DFT results

According to r2SCAN meta-GGA, O at the coincidence interface of Ru(0001) with N-terminated TiN(111) (one solute atom per 1.01 nm², matched at 16:13 surface cells, rotated by 13.9°, TiN strained by 0.3% and 0.3%) (remark: not checked against measurements; an idealized interface, with no sites tried inside the TiN) has a free surface segregation energy, bulk Ru interstitial site → Ru fracture surface (negative when surface-bound) of -4.28 eV. At the r2SCAN meta-GGA level, C at the (11-22)[1-100] symmetric tilt grain boundary of hcp Ru (one solute atom per 0.95 nm²) (remark: not checked against measurements; the host has moments that may be an artifact) shows a surface binding energy of the solute relative to an interstitial site in bulk Ru, negative for binding, at the most stable site on either fracture surface of -1.77 eV.